## ZnO–MgxZn1−xO (x = 0.3125) heterointerface on a (0001) Cd0.125Zn0.875O substrate
HSE06+SOC results
remark: this method failed a lab check: barrier for holes
valence band offset E_v(ZnO) − E_v(Mg0.3125Zn0.6875O): 0.274 eV

## cubic C(110)/ScNbO4(110) interface, fit 3
r2SCAN+rVV10 with HSE06 band edges results
valence band offset E_v(C) − E_v(ScNbO4): 2.23 eV
conduction band offset E_c(C) − E_c(ScNbO4): 2.39 eV

## RbF(100)/Sr3Ti2O7(001) interface
r2SCAN+rVV10 with HSE06 band edges results
valence band offset E_v(RbF) − E_v(Sr3Ti2O7): -3.74 eV
conduction band offset E_c(RbF) − E_c(Sr3Ti2O7): 0.546 eV

## CsPbCl3(100)/NaBr(100) interface
r2SCAN+rVV10 with HSE06 band edges results
valence band offset E_v(CsPbCl3) − E_v(NaBr): 1.97 eV
conduction band offset E_c(CsPbCl3) − E_c(NaBr): -1.81 eV

## TiTe2(0001) grown on CuTe(001)
r2SCAN+rVV10 results
W_sep: 0.278 J/m²
shortest distance across the interface: 3.68 Å
CPD: 0.383 eV

## Cu(100) grown on Y2O3(110)
r2SCAN+rVV10 results
shortest distance across the interface: 2.00 Å
interface dipole potential step ΔV: 2.29 eV

## YSF(10-10) grown on cubic PbTiO3(110)
r2SCAN+rVV10 results
shortest distance across the interface: 1.96 Å
interface dipole potential step ΔV: 2.24 eV

## SnO2(100) grown on Ca3WO6(010), fit 2
r2SCAN+rVV10 results
W_sep: 2.20 J/m²
shortest distance across the interface: 2.01 Å
interface dipole potential step ΔV: 2.24 eV

## InP(110) grown on tetragonal ZrO2(100)
r2SCAN+rVV10 results
W_sep: 0.631 J/m²
shortest distance across the interface: 2.10 Å
interface dipole potential step ΔV: 1.56 eV

## P21/c LaTaO4(001) on P3221 SiO2(10-10)
r2SCAN+rVV10 with HSE06 band edges results
valence band offset E_v(LaTaO4) − E_v(SiO2): 1.41 eV
conduction band offset E_c(LaTaO4) − E_c(SiO2): -1.45 eV

## AlN–AlxGa1−xN (x = 0.125) heterointerface on a (0001) GaN substrate
HSE06+SOC results
remark: this method failed a lab check: barrier for holes
valence band offset E_v(AlN) − E_v(Al0.125Ga0.875N): -0.398 eV

## Rb2PtS2(011)/NaCl(100) interface, fit 3
r2SCAN+rVV10 with HSE06 band edges results
valence band offset E_v(Rb2PtS2) − E_v(NaCl): 3.40 eV
conduction band offset E_c(Rb2PtS2) − E_c(NaCl): -0.871 eV